ZnCd2MgO4 [Amm2, orthorhombic] was studied in MACE-MPA-0 (machine-learned potential), where its polycrystalline shear modulus in the Voigt-Reuss-Hill approximation equals 28.05 GPa and its polycrystalline Young's modulus (Hill) equals 77.13 GPa.

Ni3Co3FeMn [P-4m2, tetragonal] (-1% biaxial strain in the (001) plane) was studied in GGA-PBE, where its total magnetic moment per atom equals 1.47 Bohr magnetons per atom.